Computed values

At the r²SCAN level, the PtSr4O6(01-12) surface (space group R-3c, #167) (outermost layer half a layer of Sr, subsurface O) shows a theoretical E_g(surface) of 1.10 eV.
At the DD-RSH-CAM level, the point defect Te_Zn in zinc-blende ZnTe shows a (+/2+) double donor level above the valence band of 0.27 eV, a (+/2+) double donor level below the conduction band of 2.54 eV, a (0/+) donor level above the valence band of 0.78 eV, a (0/+) donor level below the conduction band of 2.02 eV, a (-/0) acceptor level above the valence band of 1.48 eV and a (-/0) acceptor level below the conduction band of 1.33 eV.
At the r²SCAN level, the (0001) surface of Zr6N (space group P-31m) (ending in 3 Zr over N) shows a work function Φ of 4.3 eV.
At the r2SCAN+rVV10 level, the GeNTe(11-1) surface (space group C2/m, #12) (outermost layer Te, subsurface Ge, from the bulk band edges) shows an IP of 4.5 eV.
According to r2SCAN+rVV10, NbSe2 (space group P63/mmc) (layer: kind 1 of 2) has a theoretical E_g (monolayer) of 0.00 eV.
According to r²SCAN, a dilute P solute in AuSn2 (space group Pbca) (remark: it replaces Sn; with a chemical potential of 0.0 eV for the replaced atom) has an enthalpy of dissolution of the solute from its elemental form of 0.54 eV.
At the r2SCAN+U level, Bi and V on each other's sites in Bi12VO20 (space group I23) (charge: 0) shows an energy cost of swapping two nearby atoms of 0.39 eV.
At the r²SCAN level, the Ga4Co3Mn(001) surface (space group P4/mmm, #123) (outermost layer Mn, subsurface Ga) shows a work function Φ of 3.6 eV.
At the HSE06 level, Hf on In's site next to a vacancy of Ga in InGaZnO4 (space group P2/m) (an ordered alloy) (remark: the host may rearrange around Hf_In–v_Ga(+1); Hf_In–v_Ga can rearrange into a lower defect; the host may rearrange around v_Ga(0); v_Ga can rearrange into a lower defect) shows a binding energy (Hf_In• + V_Ga× → (Hf_In-V_Ga)•, energy cost of separating the pair) of 0.17 eV.
According to r²SCAN, a chemically disordered alloy of La0.25Sr0.75Al4 (space group I4/mmm, #139) has a ΔH_f of -0.3 eV/atom.
According to r2SCAN on a learned potential's paths, vanadium diffusing interstitially in A15 V3Si (path: the easiest) has a diffusion energy barrier of 0.05 eV.
At the r²SCAN level, the Cu2Ca3O5(001) surface (space group Immm, #71) (outermost layer O, subsurface Ca) shows a half the trace of the surface stress tensor (tensile positive) of 2.2 N/m.